GeSSe [P1, no. 1] / DFT-LDA / hole conductivity effective mass (directional harmonic mean): 0.415 m_e / total energy with respect to the I212121-ordered phase: 1.100 meV atom⁻¹
rock-salt ZrC [Fm-3m, no. 225] / MACE-MPA-0 (machine-learned potential) (remark: without LO-TO splitting) / highest optical phonon frequency at Γ: 359 cm-1 [measured: zone-centre TO phonon = 13 THz (zone-centre optical mode, TO and LO not distinguished)]
AlZnCuMn [P4mm, no. 99], at 12 GPa / DFT (PBE) / volume change: -8.175 %
Al4N3P [P-6m2, no. 187] / HSE06@PBE / calculated VBM–CBM gap: 1.94 eV
MoSTe [R3m, no. 160], -1.6% biaxial strain in the (0001) plane / r2SCAN+D3(BJ) / calculated VBM–CBM gap: 0.65 eV
CoIrGe [P63/mmc, no. 194], at 6 GPa / optB88-vdW / density of electronic states g(E) within roughly 0.2 eV on either side of the Fermi level: 0.674 states/eV per atom
GaAlBi2 [P-4m2] / DFT (PBE) / calculated VBM–CBM gap: 0.00 eV
SiGe5N8 [Pm], +1.5% shear strain between [010] and [001] / DFT (PBEsol) / average electron effective mass: 0.29 m_e
Pb4SSeTe2 [R3m, no. 160], +1% biaxial strain in the (0001) plane / mBJ (remark: doubtful) / hole conductivity effective mass (directional harmonic mean): 0.131 m_e
NbLaBa2O6 [C2/m, no. 12], -0.75% biaxial strain in the (010) plane / r2SCAN meta-GGA / lattice constant a: 10.45 Å / unit-cell edge length b: 6.129 Å / unit cell dimension c: 6.122 Å / volumetric mass density: 6.242 g/cm3 / average nearest-neighbor distance: 2.171 Å / shortest La–X distance (X in the first shell): 2.370 Å
wurtzite CdS [P63mc] / HSE06@PBE / calculated direct band gap: 1.974 eV [measured: band gap = 2.42 eV (bulk)]
InB2P2As [I-4m2, no. 119] / PET-OMat-S (machine-learned potential) / minimum optical phonon frequency ω_min at the Γ point (imaginary modes negative): 100.1 cm-1